Simulation summary

With rev-vdW-DF2, we obtain for the process Ti(NH2)I4(a) → Ti(HI)(NH)I3(a) at the N/Ti-terminated TiN(100) surface (remark: this method puts whole depositions too far uphill) a reaction energy (each species adsorbed separately) of 1.01 eV.

With RPBE//r2SCAN+rVV10, we obtain for the etch step *Ga + *OH + HF(g) + H2O(g) → *Ga-F + H2O(g) + H2O(g) (HF turning OH into H2O, with H2O as the proton's relay) on GaN(0001) with three OH and one H2O per four top-layer Ga atoms, one on each (1.05 nm² cell) (remark: not checked against measurements; the polar slab has an unscreened field; the surface is metastable, as it has a lower form) a reaction energy (from the separated reactants to the separated products) of -0.34 eV, a reaction energy (from the separated reactants to the separated products, at the best site found) of -0.47 eV, a reaction energy (from the separated reactants to the adsorbed products, before desorption) of 0.24 eV and a desorption energy of both gaseous products of -0.58 eV.

With RPBE//r2SCAN+rVV10, we obtain for the reaction SiH2Cl* → SiH2* + Cl* (decomposition of an adsorbed fragment; the group's Cl moves to a surface Ge atom that is three or more bonds from its site, and its Si atom bonds to a surface Ge atom that is two bonds from its site) at the two atoms of one dimer (Ge-SiH2Cl and Ge-Cl) on otherwise bare Ge(001)-(2×1) (2.56 nm² cell) (remark: not checked against measurements) a reaction energy (to the product, at the best site found) of 0.14 eV.

Calculations on *CHOH → *COH + *H on the Al/Ir-terminated IrAl(110) facet with optB88-vdW//rev-vdW-DF2 (remark: not checked against measurements) yield a reaction energy (each species adsorbed separately) of -0.14 eV.

With rev-vdW-DF2, we obtain for the reaction MoOI* → MoO* + I* on Si-terminated hexagonal MoSi2(10-11) (remark: this method puts whole depositions too far uphill; the surface itself rearranges) a reaction energy (each species adsorbed separately) of 0.31 eV.

Calculations on the reaction C2H4* → CH2CH* + H* on Al/Co-terminated CoAl(110) with r2SCAN+rVV10//rev-vdW-DF2 (remark: not checked against measurements; the slab's lower magnetic state isn't used) yield a reaction energy (each species adsorbed separately) of -0.22 eV.

With optB88-vdW//rev-vdW-DF2, we obtain for CH3N* → CH3* + N* on Ru/Si-terminated RuSi(110) with the CsCl structure (remark: not checked against measurements) a reaction energy (each species adsorbed separately) of 0.76 eV.

With optB88-vdW//rev-vdW-DF2, we obtain for the reaction Ir(C2H4)(Cp)* → Ir(Cp)* + C2H4* on Ir(111) (remark: this method puts whole depositions too far uphill) a reaction energy (each species adsorbed separately) of -0.37 eV.

Calculations on the reaction O-H* + Hf(NMe2)4 → O-Hf(NMe2)3* + HNMe2 (Hf(NMe2)4 = tetrakis(dimethylamido)hafnium) at a full inhibitor layer of acetylacetone (enol) (bound by Hacac + OH* → C5H7O2* + H2O; 3.6 per nm²) on amorphous Al2O3 film surface with an areal OH density of 7.2/nm² (1.11 nm² cell) with optB88-vdW//r2SCAN+rVV10 (remark: not checked against measurements; one patch of a glass that a learned potential made; the slab has a lower form) yield a reaction energy (from the separated reactants to the separated products) of 0.04 eV.

Calculations on the reaction O-H* + Ru(tmm)(CO)3 → O-Ru(CO)3(tmm·H)* (Ru(tmm)(CO)3 = tricarbonyl(trimethylenemethane)ruthenium) at a full inhibitor layer of aniline (bound by aniline → C6H6N* + H*; 1.4 per nm²) on dried amorphous SiO2 surface exposing strained Si sites (free OH density 1.4 nm⁻²) (1.45 nm² cell) with HSE06-D3(BJ)//r2SCAN+rVV10 (remark: not checked against measurements; one patch of a glass that a learned potential made; the slab has a lower form) yield a reaction energy (from the separated reactants to the adsorbed products) of -0.55 eV.

With optB88-vdW//rev-vdW-DF2, we obtain for *Al(N(CH3)2)3F → *Al(N(CH3)2)2F + *N(CH3)2 on RuAl(100) (Al-terminated) (remark: this method puts whole depositions too far uphill) a reaction energy (each species adsorbed separately) of -0.30 eV.

Calculations on *CH3 → *CH2 + *H on the Hf/N-terminated HfN(100) facet with RPBE//rev-vdW-DF2 (remark: not checked against measurements; the program warned about an electronic state) yield a reaction energy (each species adsorbed separately) of 0.82 eV.

Calculations on *Al(CH3)ClI → *AlClI + *CH3 on the Al-terminated (110) facet of Al3Ta with r2SCAN+rVV10//rev-vdW-DF2 (remark: this method puts whole depositions too far uphill) yield a reaction energy (each species adsorbed separately) of 0.66 eV.

With optB88-vdW//rev-vdW-DF2, we obtain for the dissociation of adsorbed CH3CH(CH3)OH into adsorbed CH3CH(CH2)OH and H on W(110) (remark: not checked against measurements) a reaction energy (each species adsorbed separately) of -0.45 eV.

Calculations on the reaction N-H* + RuCp2 → N-Ru(C5H5)* + CpH (RuCp2 = bis(cyclopentadienyl)ruthenium) on β-Si3N4(0001) with surface group densities of 6.0 nm⁻² (OH) and 6.0 nm⁻² (NH) (1.50 nm² cell) with r2SCAN+rVV10 (remark: not checked against measurements; a structure isn't fully relaxed; the slab has a lower form) yield a reaction energy (from the separated reactants to the adsorbed products) of 1.87 eV, a reaction energy (from the separated reactants to the separated products) of 2.21 eV and a desorption energy of the gaseous product of 0.34 eV.

Calculations on *CHNH → *CNH + *H on the Al/Ni-terminated NiAl(110) facet with rev-vdW-DF2 (remark: not checked against measurements) yield a reaction energy (each species adsorbed separately) of 0.25 eV.